αII-oxovanadium(V) phosphate | r2SCAN+rVV10 (remark: without LO-TO splitting) | top optical phonon 1129 cm-1
ZnLa2BaS5 in I4/mcm, at T = 600 K | r2SCAN | lattice thermal conductivity (a) 0.81 W/(m K) | lattice thermal conductivity (b) 0.81 W/(m K) | lattice thermal conductivity (c) 0.81 W/(m K)
MgB9N in R-3m, N 1s core level | HSE06 | binding energy from the valence band top 396.06 eV
bixbyite-type dithulium trisulfide | r2SCAN | static permittivity 12.2
Rh3CaB2 in P6/mmm | r2SCAN | highest phonon energy 85 meV
Ti4GeC3 in P6_3/mmc | r2SCAN | highest phonon energy 88 meV
FeMg2TeO6 in P1 | r2SCAN+U and HSE06 (remark: signs depend on the cell's orientation) | piezoelectric stress coefficient (e11) -0.22 C/m² | piezoelectric stress coefficient (e12) 0.21 C/m² | piezoelectric stress coefficient (e13) -0.02 C/m² | piezoelectric stress coefficient (e14) 0.19 C/m² | piezoelectric stress coefficient (e15) -0.17 C/m² | piezoelectric stress coefficient (e16) 0.19 C/m²
Aurivillius-phase strontium bismuth tantalum oxide in Cmc2_1 | r2SCAN (remark: signs depend on the cell's orientation) | piezoelectric stress coefficient (e15) -0.06 C/m² | piezoelectric stress coefficient (e24) 4.18 C/m² | piezoelectric stress coefficient (e31) 1.32 C/m² | piezoelectric stress coefficient (e32) 2.28 C/m² | piezoelectric stress coefficient (e33) 4.11 C/m²
Ag2CdGeO4 in I-4 | HSE06 with spin–orbit coupling | undoped Seebeck coefficient (600 K) -465 μV/K | undoped Seebeck coefficient (900 K) -346 μV/K
FeMg2Na2H8 in Pbam, electrons in the conduction band | r2SCAN with spin–orbit coupling | Seebeck coefficient at 900 K (doping 1e+18 per cm³) -722 μV/K | Seebeck coefficient at 900 K (doping 1e+19 per cm³) -524 μV/K | Seebeck coefficient at 900 K (doping 1e+20 per cm³) -327 μV/K | Seebeck coefficient at 900 K (doping 1e+21 per cm³) -144 μV/K
Cs2Li3I5 in C2/m, holes | HSE06 with spin–orbit coupling | Seebeck coefficient at 300 K (doping 1e+18 per cm³) 509 μV/K | Seebeck coefficient at 300 K (doping 1e+19 per cm³) 314 μV/K | Seebeck coefficient at 300 K (doping 1e+20 per cm³) 142 μV/K | Seebeck coefficient at 300 K (doping 1e+21 per cm³) 41 μV/K
In2BaP2 in P6_3/mmc, at T = 300 K | r2SCAN+rVV10 | lattice thermal conductivity (a) 8.6 W/(m K) | lattice thermal conductivity (b) 8.6 W/(m K) | lattice thermal conductivity (c) 5.2 W/(m K)